Calculated properties

| Compound | Symmetry | System | Functional | Remark | Result |
|---|---|---|---|---|---|
| TiAu3Al2 | P6_3/mmc, no. 194 | - | r²SCAN | metallic, and in good metals electrons carry most of the heat | bulk modulus divided by modulus of rigidity 3.65; longitudinal wave velocity 3.92 km s⁻¹; shear sound velocity 1.75 km s⁻¹; mean sound velocity vm 1.98 km s⁻¹; θD 230 K; amorphous limit of the lattice thermal conductivity 0.63 W/mK |
| BaCr2S3 | Cmcm, no. 63 | - | r²SCAN | - | plasma frequency ωp 0.64 eV; Fermi velocity vF (rms) 1.38 ×10⁵ m/s; ρλ 186 ×10⁻¹⁶ Ω m²; plasma frequency along the direction where it is lowest 0.49 eV; Drude plasma energy (maximum over directions) 0.82 eV; resistivity scaling figure of merit ρλ for the best axis 114 ×10⁻¹⁶ Ω m² |
| Heusler LiAg2Sn | - | - | r²SCAN | - | intensity reflection coefficient at 450 nm 52 %; intensity reflection coefficient at 550 nm 39 %; intensity reflection coefficient at 633 nm 20 %; intensity reflection coefficient at 650 nm 21 % |
| Co2VS3 | P2_1/m, no. 11 | - | r2SCAN+rVV10 | - | calculated Eg^dir 0.25 eV |
| La7SiBi2N2 | I4/mmm, no. 139 | - | r2SCAN+rVV10 | - | mean imaginary part of the interband dielectric function from 800 to 2500 nm 18 |
| BiNiPuO6 | P-31c, no. 163 | - | r2SCAN+U | - | magnetic moment 0.0 μB/atom |
| Ca5Sb2 | C2/c, no. 15 | - | r2SCAN+rVV10 | - | electric field gradient Vzz at Sb 6.74 ×10²¹ V/m²; asymmetry parameter of the electric field gradient at Sb 0.72; Sb quadrupolar coupling magnitude 88.5 MHz; max. NQR freq. (Sb) 24.5 MHz |
| ordered Zr2Sn0.5Ge0.5 | P4/mcc, no. 124 | 119Sn Mössbauer spectrum | r²SCAN | - | chemical isomer shift of tin relative to SnO2 or CaSnO3 1.73 mm/s; quadrupole splitting ΔEQ of Sn -1.48 mm/s; electric field gradient Vzz at Sn 17.9 ×10²¹ V/m²; asymmetry parameter of the electric field gradient at Sn 0.00 |